Computed values

Ru_3 on low-temperature (α) cristobalite SiO2(101), 4.9 Cl·nm⁻², lowest form found, unreacted with the surface by r2SCAN+rVV10 (remark: this method missed its lab check; may include a change of the surface itself; rests on an intact structure that is metastable against reacting with the surface) -> average adatom–adatom binding energy per atom of the cluster, isolated-adatom reference (positive = attractive) 1.64 eV, reaction energy for cluster(N) → cluster(N−1) + isolated adatom, all adsorbed 3.16 eV